| Crystal | Space group | Case | Theory | Density of electronic states g(E) within roughly 0.4 eV on either side of the Fermi level [states/eV per atom] |
|---|---|---|---|---|
| BaAu2Ga2 | I4/mmm | neutral hydrogen interstitial defect (H_i), 25-atom host supercell | DFT (PBEsol) | 0.478 |